DFT results

Na3BSe2S in Cc / PBEsol / electron effective mass m* 1.27 m₀
BiSb5Te9 in Cm / PBE+D3(BJ) (remark: doubtful: the gap is so narrow that the bands may be inverted) / electron effective mass m* 0.09 m₀
Sb₂AsPO₈ in Pm / r²SCAN / electron effective mass m* 0.78 m₀
Sn₃GeSSe₇ in Pm, 2D sheet, 1 layer / PBE+D3(BJ) (remark: doubtful) / electron effective mass m* 0.36 m₀
rhombohedral Bi₂Se₃, 2D sheet, 3 layers / LDA / electron effective mass m* 0.09 m₀
Zn₄SiGe₃N₈ in P1 / PBE+D3(BJ) / electron effective mass m* 0.21 m₀
Sn₂GeSiO₈ in P1̄ / r2SCAN+D3(BJ) / electron effective mass m* 0.27 m₀
Sr2HfSnO6 in I4/m / LDA (remark: doubtful) / electron effective mass m* 0.49 m₀
KLiTa₂O₆ in C2 / r²SCAN (remark: doubtful) / electron effective mass m* 2.38 m₀
InGa2AlO6 in R3 / PBEsol+D3(BJ) / electron effective mass m* 0.22 m₀
Zn4Sn2SiGeN8 in P1 / LDA / electron effective mass m* 0.18 m₀
In₃GaAlP₂As₃ in Cm / LDA / electron effective mass m* 0.04 m₀
Janus SnSSe, 2D sheet, 1 layer / r2SCAN+D3(BJ) / electron effective mass m* 0.34 m₀
KLiBi₂Al₂Ta₂O₁₂ in I4mm / PBE (remark: doubtful) / electron effective mass m* 0.44 m₀
Na2LiS3 in Amm2 / PBEsol / electron effective mass m* 0.31 m₀
HfSn₄S₁₀ in C2/m / PBE+D3(BJ) (remark: doubtful) / electron effective mass m* 0.66 m₀
BN in Fmm2, 2D sheet, 1 layer / r²SCAN / electron effective mass m* 0.93 m₀
Rb₄MoSe₄ in P4̄3m / PBE / electron effective mass m* 0.93 m₀
Cs₃As₂I₉ in P3̄m1 / PBE / electron effective mass m* 0.29 m₀
MgZnIn4O8 in F-43m / LDA / electron effective mass m* 0.22 m₀
PtPdSe₂S₂ in Pc, 2D sheet, 2 layers / LDA / electron effective mass m* 0.58 m₀
Sn₃GeSi₈ in C2 / GLLB-SC / electron effective mass m* 0.28 m₀
In₄AlGa₃S₃Se₅ in Pm / PBE+D3(BJ) / electron effective mass m* 0.13 m₀
Y₄HfTi₂SnO₁₄ in C2/m / r²SCAN / electron effective mass m* 1.73 m₀
Be2TeSe in P-4m2 / PBEsol / electron effective mass m* 0.32 m₀
CsRbPdCl₆ in F4̄3m / LDA+SOC / electron effective mass m* 0.74 m₀
W₂Mo₂TeS₃Se₄ in Pm / optB88-vdW (remark: doubtful) / electron effective mass m* 0.66 m₀
LaScTaNbO₈ in I4̄ / r²SCAN / electron effective mass m* 2.64 m₀
ordered Hf₀.₅Zr₀.₅O₂ in P2₁/c / LAK / electron effective mass m* 0.86 m₀
Y₅In₃O₁₂ in P1 / r²SCAN / electron effective mass m* 0.42 m₀
CsKSnCl₆ in F4̄3m / PBEsol / electron effective mass m* 0.49 m₀
Al4Te2SeS, sheet / PBEsol / electron effective mass m* 0.44 m₀